Computed values

| compound | case | theory | remark | core-level C 1s binding energy (from the vacuum level of the adsorbate-free surface, calibrated to one measured line) [eV] |
|---|---|---|---|---|
| α-cristobalite SiO2(101) surface with 4.9 single silanol groups per nm² | C atom (in C2H6O2Si; bonded to 3 H and O; one of 2 alike) of the adsorbed product of the step O-Si(nPr)(OMe)2* + H → O-Si(OMe)2* + C3H8 (earlier: Si(nPr)(OMe)3 binds at O-H and loses OMe as MeOH), surface coverage 0.61 nm⁻² | PBEsol ΔSCF on r2SCAN+rVV10 geometries | its lab check passed, but had no case like this; the product may have lower forms | 292.31 |